First-principles data

According to PET-OMAD-S (machine-learned potential), orthorhombic Au8WTa (space group Cmmm) (remark: without LO-TO splitting) has a highest zone-center phonon of 171 cm-1.